Simulation summary

BEEF-vdW predicts that α-oxygen (O) (+1% uniaxial strain along [010]) has a computed band gap of 1.51 eV.

PBEsol gives orthorhombic BaZnPbGa2 (Imm2) a computed band gap of 0.00 eV.

OFR2 predicts that VRuCrPt (Pmmm) has a computed band gap of 0.00 eV.

PBEsol gives tetragonal Zr2AgNi3In2 (P-4m2) (+3% uniaxial strain along [001], other dimensions held) a computed band gap of 0.00 eV.

PBEsol predicts that monoclinic VAg5 (P2/m) has a computed band gap of 0.00 eV.

HSE06 predicts that tetragonal Ti2RuNiSb2 (I-42d) has a computed band gap of 0.79 eV.

HSE06 gives Eu4MgIn3 (R-3m) (on the lattice of Ca4MgIn3) a computed band gap of 0.00 eV.

PBEsol predicts that monoclinic ordered Mg0.5Zn0.25Hg0.25S0.25Se0.75 (Pm) (at 4 GPa) has a computed band gap of 0.99 eV.

MS-PBEl predicts that Au5Zn3 (P4/mmm) (+0.5% biaxial strain in the (001) plane) has a computed band gap of 0.00 eV.

HSE06+D3 gives cubic C4H12Br4FeP (F-43m) (at 2 GPa) a computed band gap of 2.95 eV.

HSE06 predicts that TlUF6 (R-3) has a computed band gap of 4.35 eV.

HSE06 predicts that CuTeAsSe (R3m) has a computed band gap of 0.66 eV.

LDA gives trigonal In4GaScN6 (P3) a computed band gap of 0.86 eV.

HSE06+D3 gives monoclinic C4H4O2 (P21) (at 1 GPa) a computed band gap of 4.94 eV.

evGW@r²SCAN gives MgZn3Se4 (P-43m) a computed band gap of 3.17 eV.

HSE06 gives monoclinic Ag6Ge2O7 (P21) (+2% uniaxial strain along [001]) a computed band gap of 1.16 eV.